amorphous SiO2 with 4.1 OH/nm², reaction O-H* + Ru(PhEt)(Et-chd) → O-Ru(PhEt)(Et-chd·H)* (Ru(PhEt)(Et-chd) = (1-ethyl-1,4-cyclohexadiene)(ethylbenzene)ruthenium) at a full inhibitor layer of butylphosphonic acid (bound by BuPO3H2 + OH* → PC4H10O3* + H2O; 3.4 per nm²), less one molecule per cell,, surface cell area 1.45 nm² / r²SCAN+rVV10 (remark: not checked against measurements; a spectator ligand has slipped on or left its metal; an unconfirmed saddle; one patch of a glass that a learned potential made; the slab has a lower form) / ETS relative to the separated reactants: 0.82 eV / activation barrier relative to the adsorbed state: 1.76 eV / change in transition-state energy on inhibition, inhibited minus uninhibited, most favourable site on each surface: 1.62 eV
[Pd(OH)6]²⁻ dissolved in water, singlet octahedral complex / B3LYP-D4/C-PCM with no outer waters / O-H bond distance (most positive H): 0.970 Å / zero-point energy: 204.8 kJ/mol / ν_sym(Pd–ligand) in the harmonic approximation: 502 cm⁻¹ / palladium coordination number (CN): 6
gas-phase reaction Rh(CH2CHCH2)(CO)2 → Rh(CH2CHCH2)(CO) + CO / ωB97M(2)//PBE0-D3(BJ) (remark: not checked against measurements) / reaction enthalpy at 298 K: 194.1 kJ/mol
amorphous Al2O3 with an OH coverage of 7.2 nm⁻², etch step *Al + *OH + HF(g) + NH3(g) → *Al-F + H2O(g) + NH3(g) (HF turning OH into H2O, with NH3 as the proton's relay), 1.11 nm² supercell / transition-state theory on r²SCAN+rVV10 (remark: not checked against measurements; a barrierless path may exist; one patch of a glass that a learned potential made; the products lie above the transition state; the surface is metastable, as it has a lower form) / log10 of the first-order rate constant in s⁻¹ for reaction of the adsorbed reactant at 25 °C: 7.1 / log10 of the first-order rate constant in s⁻¹ for reaction of the adsorbed reactant at 250 °C: 9.5 / log10 of the first-order rate constant in s⁻¹ for reaction of the adsorbed reactant at 600 °C: 10.7
beta-trisilicon tetranitride, N_i, charge +2, spin 1/2, about Cs symmetry, nucleus: N with 1 N at 1.17 Å and 1 Si at 1.74 Å, part of the defect and with the most spin / DFT-HSE06 / p contribution to the site's PAW-sphere spin magnetisation: 0.430 electrons
germanium, Pt_Ge, total magnetization (μB): 0 for q = 0, 1 for q = -1 / HISS (remark: the spin is unsure; the carrier changes its orbital on the way; such barriers missed their lab check, and real ones can be far lower) / activation barrier for capture of an electron at charge 0, Marcus model: 0.19 eV
SiH3SiH2* → SiH3* + SiH2* on Si-terminated RhSi(011) (MnP type, lattice parameters b < a < c) / RPBE//rev-vdW-DF2 (remark: an adsorbate has partly split; the saddle has no imaginary mode on a rigid slab; the saddle is mainly another motion than the bond's breaking) / activation barrier relative to the adsorbed reactant: 0.45 eV
lutetium monosilicide (Cmcm, orthorhombic), 0.2 at.% Lu-rich / RPBE + transition-state theory with r²SCAN vibrations (remark: the same calculation in r2SCAN missed its lab check on diffusion in compounds; a lower path may exist) / diffusion activation energy Q of Si along [010] for net transport, not tracer diffusion, at 300 °C: 3.64 eV / base-10 logarithm of the net-transport diffusion coefficient of silicon along [010], as distinct from its tracer value, in cm²/s at 100 °C: -51.2 / base-10 logarithm of the net-transport diffusion coefficient of silicon along [010], as distinct from its tracer value, in cm²/s at 300 °C: -34.0 / base-10 logarithm of the net-transport diffusion coefficient of silicon along [010], as distinct from its tracer value, in cm²/s at 400 °C: -29.3
SiCH3* + H* → CH4* + Si* on the mixed cobalt–silicon-terminated (100) surface of CoSi / r²SCAN+rVV10//rev-vdW-DF2 (remark: not checked against measurements; the slab's lower magnetic state isn't used) / reaction energy with each species adsorbed separately: 0.14 eV
the gas-phase ligand exchange Si(OCH3)4 + BH3 → SiH(OCH3)3 + BH2OCH3 / transition-state theory with Eckart tunneling on ωB97M-V//ωB97X-D3(BJ) (remark: not checked against measurements; overstated, as the saddle lies below the reactants) / log10 k at 100 °C (high-pressure limit, k in cm³ molecule⁻¹ s⁻¹): -16.1 / log10 k at 200 °C (high-pressure limit, k in cm³ molecule⁻¹ s⁻¹): -15.6 / log10 k at 300 °C (high-pressure limit, k in cm³ molecule⁻¹ s⁻¹): -15.3 / log10 k at 400 °C (high-pressure limit, k in cm³ molecule⁻¹ s⁻¹): -15.0
gas-phase reaction MoO2Br2 + Si(OCH3)(OSiH3)3 → MoO2(OSi(OSiH3)3)Br + CH3Br, second reactant: a molecular model of a methoxy group; surface modeled: silica / ωB97M-V//ωB97X-D3(BJ) / Eckart tunnelling correction κ for the highest-energy TS at 100 °C: 1.2 / Eckart tunnelling correction κ for the highest-energy TS at 200 °C: 1.1 / Eckart tunnelling correction κ for the highest-energy TS at 300 °C: 1.1 / Eckart tunnelling correction κ for the highest-energy TS at 400 °C: 1.1
gold (Fm-3m, cubic), H_i, alternative low-energy site, H coordinated by 3 Au, 1.73 Å from the nearest ideal Au position / PBEsol on rescaled r²SCAN geometries (remark: not checked against measurements) / E − E_ref (no ZPE, ref. = most stable site in r2SCAN, with H adjacent to 4 Au): 0.10 eV
gaseous WCl5(SMe2)⁻, triplet, anion of: pentachloro(dimethyl sulfide)tungsten / ωB97X-D3(BJ) / θ_max(Cl–W–S): 180 deg
reconstructed clean β-Ga2O3(010) surface after adsorption of 14.6 H/nm², 1.37 nm² supercell / r²SCAN+rVV10 (remark: a rebuilt layer, which a real surface needn't reach) / number of broken back bonds per cell: 17
aqueous equilibrium [CoF3(H2O)2]⁻ ⇌ [CoF3(OH)]²⁻ + H2O + H⁺ / LC-ωPBE-D3(BJ)/SMD//B3LYP-D4 with no outer waters and a literature proton hydration energy (remark: the same calculation in ωB97M-V/SMD missed its lab check; the method's mean absolute error on like measurements is 4.1 log units) / pK_a at 25 °C: 12.0
HfCuSi (Pnma, orthorhombic), r²SCAN geometry, b < a < c setting / r²SCAN + Boltzmann transport with a constant mean free path (remark: not checked against measurements) / transverse orbital magnetoresistance Δρ/ρ at Bλ = 100 T nm (averaged over three axes): 1.5 % / transverse orbital magnetoresistance Δρ/ρ at Bλ = 1000 T nm (averaged over three axes): 45 % / orbital Δρ/ρ (B ∥ I, three-axis average, Bℓ = 100 T nm): 0.96 % / orbital Δρ/ρ (B ∥ I, three-axis average, Bℓ = 1000 T nm): 26 %